{"formula": "SrInP", "sg": "Pnma", "case": "(100) surface, 7.4 Å film", "xc": "LDA", "E_surf [J/m²]": 0.95}
{"formula": "AuCu5", "sg": "Cmmm", "case": "(100) surface, 7.3 Å film", "xc": "r²SCAN", "mean distance to the closest neighbouring atom [Å]": 2.510, "z_max − z_min of the slab's atomic positions [Å]": 5.720, "minimum atomic pair distance r_min [Å]": 2.463}
{"formula": "Sc4Pd2CuIn", "sg": "R-3m", "xc": "PBEsol", "lowest zone-centre optic mode frequency (negative when imaginary) [1/cm]": 30.12}
{"formula": "trigonal CoAuCu4Sn6 (10-10) surface", "sg": "P-3m1", "case": "slab thickness = 3.5 Å", "xc": "HSE06", "electron work function [eV]": 4.46}
{"formula": "monoclinic Y5ScSb6", "sg": "C2/m", "case": "neutral native antimony interstitial, 36-site supercell", "xc": "r²SCAN", "maximum atomic displacement in the host lattice [Å]": 0.864}
{"formula": "Ga5Sb3Se3", "sg": "Pmm2", "xc": "HSE06", "volume per atom [A^3/atom]": 28.3}
{"formula": "monoclinic K2TeBr4I2", "sg": "C2/m", "xc": "r²SCAN", "calculated bandgap [eV]": 2.02}
{"formula": "trigonal ScHf3N2", "sg": "P-3m1", "case": "neutral oxygen interstitial, 36-site supercell", "xc": "PBEsol", "D(E) averaged from about 0.4 eV below to about 0.4 eV above EF [states/eV per atom]": 0.632}
{"formula": "cubic TiFe4In", "sg": "F-43m", "case": "neutral iron on the titanium site, 24-site supercell", "xc": "WC", "remark": "doubtful", "D(E) averaged from about 0.4 eV below to about 0.4 eV above EF [states/eV per atom]": 0.832, "spin polarization near the Fermi level [%]": -5.06, "net spin magnetisation per cell [μ_B]": 30.51, "maximum site-projected spin moment [μ_B]": 2.767}
{"formula": "TiTa2Ru4Al", "case": "(110) film, about 9 Å thick, with Ir for the outermost Al", "xc": "LDA", "D(E) averaged from about 0.2 eV below to about 0.2 eV above EF [states/eV per atom]": 0.727}
{"formula": "NbMo2SSe5", "sg": "Cm", "case": "sheet, 2 layers", "xc": "rVV10", "cleavage energy [J/m²]": 0.51}
{"formula": "trigonal Hg5ZnS6", "sg": "P3m1", "case": "neutral sulfur vacancy defect (site 2 of 6), 36-atom supercell, elemental reference states", "xc": "r2SCAN+D3(BJ)-ATM", "formation energy [eV]": 1.42}
{"formula": "SiBiTe3", "case": "neutral tellurium vacancy defect in a sheet, 30-site supercell", "xc": "HISS", "E_vac − E_VBM [eV]": 5.73}
{"formula": "rhombohedral Hf3TiNbN5", "sg": "R3m", "case": "neutral hafnium on the niobium site, 40-atom supercell, elemental reference states", "xc": "PET-MAD-S 1.6 (machine-learned potential)", "formation energy [eV]": -1.63}
{"formula": "rhombohedral CaTlInPbBr6", "sg": "R3", "xc": "r²SCAN", "E_f [eV per atom]": -1.46}
{"formula": "cubic ScCoCuIn (110) surface", "sg": "F-43m", "case": "slab thickness = 6.6 Å", "xc": "r²SCAN", "remark": "doubtful", "electron work function [eV]": 4.04}
{"formula": "orthorhombic Ca3ScNSb2", "sg": "Immm", "xc": "r²SCAN", "volume per atom [A^3/atom]": 24.4}
{"formula": "α-As2Te3", "sg": "C2/m", "case": "Sc substituting for Te (site 1 of 3), 1 in 18", "xc": "MS1", "calculated E_LUMO − E_HOMO [eV]": 0.000}
{"formula": "triclinic Ga7N2P2As3", "sg": "P1", "case": "carbon at the nitrogen position (site 2 of 2), substitution level 1/4", "xc": "r²SCAN", "remark": "doubtful", "substitution energy [eV]": 1.73}
{"formula": "monoclinic Gd2Si2O7", "sg": "P2_1/c", "case": "neutral oxygen vacancy defect (site 4 of 4), 44-site supercell", "xc": "SOGGA", "net spin magnetisation per cell [μ_B]": 56, "maximum site-projected spin moment [μ_B]": 6.786}
{"formula": "orthorhombic MgZnTe2 (010) surface", "sg": "Pna2_1", "case": "slab thickness = 8.9 Å", "xc": "r2SCAN+D3(BJ)-ATM", "E_surf [J/m²]": 0.39}
{"formula": "trigonal KFeMo2O8", "sg": "P-3m1", "case": "neutral native potassium interstitial, 36-site supercell", "xc": "PBEsol", "net spin magnetisation per cell [μ_B]": 14, "maximum site-projected spin moment [μ_B]": 3.735}
{"formula": "rhombohedral LaY3O6", "sg": "R3", "case": "neutral yttrium vacancy defect (site 1 of 3), 30-site supercell", "xc": "r²SCAN", "avg. 1NN radial relaxation around the defect (+ outward, − inward) [Å]": 0.352, "maximum atomic displacement in the host lattice [Å]": 0.411}
{"formula": "tetragonal YZn6Ga2", "sg": "P4/mmm", "xc": "PBEsol", "D(E) averaged from about 0.4 eV below to about 0.4 eV above EF [states/eV per atom]": 0.251}